First-principles data

According to ωB97M-V/SMD//B3LYP-D4, the H₃PO₄-aided aqueous reaction of water with the SiO₂ model cluster Si(OSiH₃)₂F-OSiH₃ that breaks the Si–O bond (microsolvated by 3 extra waters, 1 mol/L etchant, associative route) (remark: this method missed its lab check) has an electronic energy ΔE of the third reaction intermediate (adduct) measured from the separated reactants of -14.9 kJ/mol.
According to ωB97M-V/SMD//B3LYP-D4, the two-HF pathway for Si–N cleavage of the silicon nitride model cluster Si(NH₂)(OH)₂-N(SiH₃)₂ in water (explicit solvation by 3 extra waters, 1 molar etchant in preassociated form, associative channel) (remark: this method missed its lab check) has an electronic energy ΔE of the third reaction intermediate (adduct) measured from the separated reactants of -129.5 kJ/mol, an E(TS4) − E(separated reactants), 3 H transfers of -89.4 kJ/mol, an electronic energy of the adduct formed as the fourth intermediate, taking the reactants at infinite separation as zero of -147.7 kJ/mol, an electronic energy of TS5 (Si–N bond cleavage) relative to the separated reactants of -120.7 kJ/mol and a product complex (PC) electronic energy relative to infinitely separated reactants of -172.7 kJ/mol.